LAK with a full core hole on r2SCAN geometries predicts that an O atom (of a hydroxyl; neighbours In at 2.18 Å (which has 5 O), In at 2.25 Å (5 O), In at 2.29 Å (6 O); H at 1.007 Å; 1.01 Å from the defect) at interstitial H (charge +1; as a hydroxyl; nearest metals In at 2.5 Å, In at 2.7 Å, In at 2.7 Å, Ga at 2.8 Å and Ga at 2.9 Å) in amorphous indium-gallium oxide (3:1 In:Ga) (1 eV broadening, energy scale calibrated to ZnO's measured peak) (remark: such values missed their lab check; a learned potential made the glass; includes a lasting rearrangement of the glass) has an onset of the O K-edge absorption (where the cross-section reaches 0.25 Mb) of 533.43 eV, a centroid of the O K-edge absorption (over 528 to 548 eV) of 539.38 eV, a peak energy of the O K-edge absorption (1st of 2 peaks) of 537.7 eV and a peak energy of the O K-edge absorption (2nd of 2 peaks) of 540.1 eV.

DFT-r2SCAN gives the bcc Mo(110) / bcc W(110) junction (the lowest in energy of 3 small samples, listed from the bottom up, strained by up to 0.3%, close-packed rows parallel, with about 50% of the atoms exchanged at random between the two interfacial planes) (remark: the mixing is imposed, and needn't be stable) a shortest Mo-W distance (between the lower Mo and the upper W) of 2.73 Å.

LAK gives ZrPdGe [No. 62] (r2SCAN structure, axes b < a < c) (remark: its Fermi surface is small, so slight doping could change this greatly) a mean Fermi velocity of 3.35 ×10⁵ m/s.

PBE0-D3(BJ)//ωB97X-D3(BJ) gives gaseous Ru(EtCp) (name: (ethylcyclopentadienyl)ruthenium) (remark: not checked against measurements; a ground state's spin is unsure) an adiabatic electron affinity of 0.52 eV and an anion vertical detachment energy of 0.50 eV.

r2SCAN+rVV10 predicts that wurtzite AlN with Li on 12.5% of the cation sites and P on 12.5% of the cation sites (stress-free, one quasi-random Al36Li6P6N48 cell) has a mean Born effective charge of Al (perpendicular to c) of 2.61 e, a mean Born effective charge of Al (along c) of 2.75 e, a mean Born effective charge of P (perpendicular to c) of 3.55 e, a mean Born effective charge of P (along c) of 3.40 e, a mean Born effective charge of Li (perpendicular to c) of 0.90 e and a mean Born effective charge of Li (along c) of 0.96 e.

rev-vdW-DF2 gives SiHF* → SiH* + F* on the Si-terminated TaSi₂(101̄2) surface (remark: this method missed its lab check; the surface itself rearranges) an activation barrier from the adsorbed reactant of 0.65 eV.

DFT-r2SCAN gives the exchange of a solute Si atom with a neighboring Ru vacancy in Ru [No. 194] (2.7 Å jump with fractional vector 1, 1, 0) (remark: not checked against measurements) an energy barrier of 0.55 eV.

DFT-PBEsol predicts that the Σ9 (114)[1-10] symmetric tilt grain boundary in bcc W (pulled along its normal at 0 K with the lateral lattice held, 34-site bicrystal 4.5 Å across at its narrowest with boundaries 13 Å apart, 450 eV cutoff) (remark: not checked against measurements; usually a few % past an instability) has an ideal tensile strength (the highest normal stress) of 35.9 GPa.

rev-vdW-DF2 predicts that cyclo[CH₂CH₂CH₂CH₂CH₂](ads) on CoSi₂(111), Si-terminated has a longest C-C bond length within the adsorbate of 1.55 Å.

HSE06 ΔSCF gives an N atom (bonded to 2 Si at 1.64 to 1.65 Å with an angle of 151°; 3.8 Å from the defect's centre; 1.7 Å into the amorphous Si3N4 from the interface at the N face (000-1) of Al0.25Ga0.75N) at an N vacancy (charge -1; 1.4 Å into the amorphous Si3N4 from the interface at the N face (000-1) of Al0.25Ga0.75N) in a stack of Si3N4 on the polar faces of Al0.25Ga0.75N (remark: atoms' shifts narrowly missed their lab check; one small model of the interface; includes this model's interface dipole) a core-level N 1s binding-energy shift (relative to the mean line inside the Al0.25Ga0.75N without the defect) of -2.06 eV.

ωB97M-V without VV10//ωB97X-D3(BJ) gives gaseous W(C2H4)(CO)4 (name: tetracarbonyl(ethylene)tungsten) a dipole moment of 3.62 D.

PBE0-D3(BJ) on r2SCAN+rVV10 geometries predicts that one He atom in hybrid organosilica glass (SiCOH) with CH₂ substituted for one in four bridging oxygens (simulation cell Si₃₂C₁₆O₄₈H₃₂) (at one cell's lowest site, centred 2.93 Å from the nearest atom of the undisturbed glass, closest contact He to H 2.93 Å) (remark: not checked against measurements; the glass is a bond-switching model) has a solution energy (from the free gas, negative if bound) of -0.05 eV.

DD-PBE0 on HSE06 geometries gives interstitial Sc in diamond cubic Si [Fd-3m] (charge 0, spin 3/2, about Td symmetry, nucleus: Si with 4 Si at 2.34 to 2.45 Å and 1 Sc at 2.79 Å, 2.79 Å from the atom with the most spin, mean of 6 alike) (remark: the ground state is unsure; sensitive to the k-mesh; the isotropic part lacks core polarization) an isotropic ²⁹Si hyperfine coupling a of 1.47 MHz and an axial ²⁹Si hyperfine coupling b (A∥ = a + 2b) of -2.37 MHz.

RPBE//rev-vdW-DF2 gives the surface reaction SiF₂CH₃_ads → CH₃_ads + SiF₂_ads over Ir(111) an activation barrier from the adsorbed reactant of 0.62 eV.

r2SCAN+rVV10 predicts that wurtzite AlN with Ca on 16.7% of the cation sites and V on 8.33% of the cation sites (stress-free, one quasi-random Al36Ca8V4N48 cell) has a mean Born effective charge of Al (perpendicular to c) of 2.66 e, a mean Born effective charge of Al (along c) of 2.76 e, a mean Born effective charge of Ca (perpendicular to c) of 2.19 e, a mean Born effective charge of Ca (along c) of 2.22 e, a mean Born effective charge of V (perpendicular to c) of 3.15 e and a mean Born effective charge of V (along c) of 3.47 e.

r2SCAN+rVV10 gives P42/nmc-phase ZrO₂ whose cation sites are 6.25% Lu and whose O sites are 1.56% vacant, the vacancies compensating the dopant (clamped to the polar phase's (111) plane at 0% biaxial strain, in its own lowest orientation, one quasi-random Zr30Lu2O63 cell) a mean Bader charge of Lu of 2.24 e, a mean Bader charge of Zr of 2.69 e and a mean Bader charge of O of -1.35 e.

PBE0-D3(BJ) predicts that gaseous MoO2Cl2(py) (py: pyridine) has a Mo-O distance (centre to ligand) of 1.673 Å, a shortest Mo-Cl distance (centre to ligand) of 2.282 Å, a longest Mo-Cl distance (centre to ligand) of 2.325 Å, a Mo-N distance (centre to ligand) of 2.301 Å, an intrinsic atomic orbital charge on the central Mo of 1.59 e and a Bader charge on the central Mo of 2.54 e.

r2SCAN+rVV10 gives the reaction La* + 3 F* + CH3COOH(g) → La vacancy + LaF2(CH3COO)(g) + HF(g) at a top La atom (originally bonded to 9 F) on LaF₃ (0001) (1.33 nm² cell) (remark: this method missed its lab check on which materials etch) an overall reaction energy per atom removed of 6.10 eV.

ωB97M-V//PBE0-D3(BJ) predicts that the gas-phase reaction Cd(OMe)2 → CdH(OMe) + HCHO (remark: not checked against measurements) has a reaction enthalpy at 298 K of 62.0 kJ/mol, a Gibbs energy of reaction at 298 K and 1 bar of 18 kJ/mol, a Gibbs energy of reaction at 500 K and 1 bar of -13 kJ/mol and a Gibbs energy of reaction at 700 K and 1 bar of -45 kJ/mol.

DFT-r2SCAN gives a Ga atom (bonded to 4 O; 3.89 Å from the defect) at an O vacancy (charge +2; the missing O was bonded to 2 Ga and 1 Zn; nearest metals Ga at 2.3 Å, Zn at 2.7 Å, Ga at 3.2 Å, Ga at 3.4 Å and Zn at 3.5 Å) in amorphous indium gallium zinc oxide with an atomic ratio of In:Ga:Zn = 1:3:2 (remark: not checked against measurements; a learned potential made the glass; without the cell's charged background, about 0.2 eV higher per unit of positive charge; with the core hole its sign may differ) an initial-state Ga 1s binding-energy shift (relative to its element's mean in the defect-free film) of 0.14 eV and an initial-state Ga 1s binding-energy shift (relative to the same atom without the defect) of 0.13 eV.

ωB97M-V//ωB97X-D3(BJ) predicts that the gas-phase dissociation MoH2Cl2⁻ → MoH2Cl + Cl⁻ (remark: not checked against measurements) has a dissociation energy at 0 K of 2.83 eV.

PBEsol ΔSCF on r2SCAN+rVV10 geometries predicts that an O atom (in a molecule with no bond to the surface; bonded to S; one of 2 alike) of intact adsorbed MeSO3H on amorphous SiO₂ surface with Si-CH₃ species at an areal density of 4.1 nm⁻² (coverage 0.69 per nm²) (remark: its lab check passed, but had no case like this; one small patch, and a learned potential made the glass) has a core-level O 1s binding energy (from the vacuum level of the adsorbate-free surface, calibrated to one measured line) of 536.81 eV and a core-level O 1s binding-energy shift (relative to the substrate's own line) of -0.50 eV.

HSE06 ΔSCF on r2SCAN+rVV10 geometries predicts that a C atom (bonded to 3 H and Al; one of 2 alike) of intact adsorbed AlMe2(OiPr) on amorphous Al₂O₃ with 7.2 OH groups/nm² (coverage 0.90 per nm²) (remark: not checked against measurements; one small patch, and a learned potential made the glass; the surface is metastable, as it has a lower form; a bond of the surface opens) has a core-level C 1s binding-energy shift (relative to C bonded to 3 H and Al in gaseous AlMe2(OiPr)) of -1.38 eV.

r2SCAN+rVV10 gives one Ar atom in hydrogen-free silicon oxycarbide glass with 9 atomic percent carbon (simulated as Si₄₂C₁₀O₆₄) (at one cell's lowest site, centred 3.41 Å from the nearest atom of the undisturbed glass, closest contact Ar to O 3.42 Å) (remark: not checked against measurements; the glass is a bond-switching model) a solution energy (from the free gas, negative if bound) of -0.25 eV and a zero-point correction to the solution energy of 0.01 eV.

scalar-relativistic r2SCAN predicts that an isolated pair of neutral Rb and Cd atoms (lowest electronic state found, relative to the separate atoms) (remark: not checked against measurements) has an interaction energy (0.3 Å apart) of 10575.8 eV, an interaction energy (0.35 Å apart) of 7201.8 eV, an interaction energy (0.4 Å apart) of 5093.2 eV, an interaction energy (0.45 Å apart) of 3584.6 eV, an interaction energy (0.5 Å apart) of 2596.8 eV and an interaction energy (0.6 Å apart) of 1478.3 eV.

DFT-r2SCAN gives C49 HfSi₂ [No. 63] (r2SCAN structure, axes c < a < b) a ballistic conductance per area (across the (111) plane) of 0.376 ×10¹⁵ S/m².

transition-state theory on rev-vdW-DF2//r2SCAN+rVV10 predicts that diethyl sulfide adsorbed on pristine TiN(100) (1.16 nm² cell) (remark: not checked against measurements) has a Arrhenius activation energy of molecular desorption (250 °C) of 0.84 eV, a log10 of the rate constant of molecular desorption in s⁻¹ (150 °C) of 6.7, a log10 of the rate constant of molecular desorption in s⁻¹ (250 °C) of 8.7, a log10 of the rate constant of molecular desorption in s⁻¹ (350 °C) of 9.9 and a log10 of the rate constant of molecular desorption in s⁻¹ (450 °C) of 10.9.

B2GP-PLYP-D3(BJ)//ωB97X-D3(BJ) gives the gas-phase dissociation Nb(O)H2 → NbH2 + O (remark: not checked against measurements) a bond dissociation energy at 0 K of 7.99 eV.

HISS gives F_O in amorphous In-Ga-Zn-O (In:Ga:Zn = 1:1:2) (remark: a learned potential made the glass; not checked against measurements; some of its traps are shallow in r2SCAN, and may ionise in a larger cell) a standard deviation over sites of the transition level (+1/-1) of 0.36 eV.

DFT-r2SCAN gives InGaZnO₄ (R3m) containing 3.1×10²¹ cm⁻³ of Al_Ga defects (25% of Ga sites) (crystal with Ga and Zn in separate layers, periodic array of neutral dopants, at the undoped r2SCAN lattice, site symmetry 3m) (remark: not checked against measurements) a mean nearest-neighbor distance of Al of 1.873 Å, a shortest nearest-neighbor distance of Al of 1.850 Å, a longest nearest-neighbor distance of Al of 1.914 Å, a displacement of Al from the lattice site of 0.01 Å and a mean nearest-neighbor distance of the replaced atom in the undoped host of 1.932 Å.

r2SCAN+rVV10 gives initially adsorbate-free monoclinic HfO₂(001) (restructured, HCl uptake of 8.5 molecules nm⁻²) (1.05 nm² cell) (remark: a rebuilt layer, which a real surface needn't reach) a number of broken back bonds in the cell of 2.

optB86b-vdW on r2SCAN geometries gives Zr replacing Cu in CuAl₂ [No. 140] (remark: not checked against measurements) a solution energy (against bulk Zr and bulk Cu) of 1.54 eV.